Calculated properties

According to r2SCAN with HSE06 band edges, a rhenium substitutional on aluminum (ReAl) in YAl3N4 in No. 8 (chemically ordered alloy, 2a site, 4 N neighbors, mean bond length 1.96 Å) (remark: a charge may not be stable) has a lowest stable charge of -2 e.
At the r2SCAN with HSE06 band edges level, a tantalum substitutional on hafnium (TaHf) in HZO in No. 4 (ordered alloy) (remark: a further charge may be stable; the carriers may be the host's own; a charge may not be stable; this method missed its lab check) shows a lowest stable charge of -5 e.
At the DFT-HSE06 level, a rhenium substitutional on boron (ReB) in Al7BN8 in No. 8 (ordered alloy) shows a lowest stable charge of -2 e.
At the DD-RSH-CAM level, an interstitial platinum atom (Pt_i) in ferroelectric lithium niobate in No. 161 (remark: a lower state may be missing; a further charge may be stable; this method missed its lab check) shows a lowest stable charge of -2 e.
According to DFT-HSE06, Au on Te's site in alpha-TeO2 in P41212 (remark: a further charge may be stable; the carriers may be the host's own; a charge may not be stable) has a lowest stable charge of -5 e.
At the DD-RSH-CAM level, a gold substitutional on lanthanum (AuLa) in rhombohedral LAO in No. 167 (remark: a charge may not be stable) shows a lowest stable charge of -4 e.
At the DD-RSH-CAM level, vanadium (V, which isn't a vacancy) on Al's site in alpha-AlF3 in R-3c (remark: a further charge may be stable; this method missed its lab check) shows a lowest stable charge of -1 e.